First-principles data

BaVAsO6 in P312, #149 was studied in PET-MAD-S 1.6 (machine-learned potential), where its isotropic shear modulus μ (Hill approximation) equals 43.39 GPa, its Hill Young's modulus EH equals 115.0 GPa, its elastic constant C11 equals 230.1 GPa, its elastic constant C12 equals 113.3 GPa, its elastic constant C13 equals 58.46 GPa and its elastic constant C33 equals 129.2 GPa.
strontium copper sulfide (SrCu2S4) in I41/a, #88 was studied in MACE-MPA-0 (machine-learned potential), where its isotropic shear modulus μ (Hill approximation) equals 16.02 GPa, its Hill Young's modulus EH equals 43.99 GPa, its elastic constant C11 equals 77.85 GPa, its elastic constant C12 equals 42.13 GPa, its elastic constant C13 equals 45.03 GPa and its elastic constant C33 equals 103.5 GPa.
Within PET-MAD-S 1.6 (machine-learned potential), the La-Ag-Al compound LaAg2Al2 in I4/mmm, #139 (remark: doubtful: it relaxed to a cell whose proportions differ from the given one's by over 8%) is found to have an isotropic shear modulus μ (Hill approximation) of 27.01 GPa, a Hill Young's modulus EH of 72.43 GPa, an elastic constant C11 of 103.9 GPa, an elastic constant C12 of 51.15 GPa, an elastic constant C13 of 70.11 GPa and an elastic constant C33 of 93.55 GPa.
Within SevenNet-0 (machine-learned potential), the La-Au-Al compound LaAuAl in P-6m2, #187 is found to have an isotropic shear modulus μ (Hill approximation) of 16.20 GPa, a Hill Young's modulus EH of 44.63 GPa, an elastic constant C11 of 100.9 GPa, an elastic constant C12 of 66.58 GPa, an elastic constant C13 of 52.77 GPa and an elastic constant C33 of 54.46 GPa.
Within GFN1-xTB (tight binding), Al4NPAs2 in P-4m2, #115 is found to have an isotropic shear modulus μ (Hill approximation) of 28.77 GPa, a Hill Young's modulus EH of 75.77 GPa, an elastic constant C11 of 131.7 GPa, an elastic constant C12 of 38.05 GPa, an elastic constant C13 of 51.93 GPa and an elastic constant C33 of 82.92 GPa.
La2Ru3CoAl4 in P-4m2 (on the lattice of La2Ru3CoGa4) was studied in PET-OMat-S (machine-learned potential), where its isotropic shear modulus μ (Hill approximation) equals 28.86 GPa, its Hill Young's modulus EH equals 78.91 GPa, its elastic constant C11 equals 140.0 GPa, its elastic constant C12 equals 100.7 GPa, its elastic constant C13 equals 69.71 GPa and its elastic constant C33 equals 134.3 GPa.
Within PET-OMat-S (machine-learned potential), TiCoCuAl in F-43m is found to have an isotropic shear modulus μ (Hill approximation) of 52.54 GPa, a Hill Young's modulus EH of 141.6 GPa, an elastic constant C11 of 188.4 GPa, an elastic constant C12 of 138.4 GPa, an elastic constant C44 of 85.99 GPa and a ν (Hill average) of 0.348.
the Ti-Mo-Pt compound Ti4MoPt3 in P4/mmm, #123 was studied in PET-OMat-S (machine-learned potential), where its isotropic shear modulus μ (Hill approximation) equals 49.44 GPa, its Hill Young's modulus EH equals 135.8 GPa, its elastic constant C11 equals 222.4 GPa, its elastic constant C12 equals 184.5 GPa, its elastic constant C13 equals 126.4 GPa and its elastic constant C33 equals 292.9 GPa.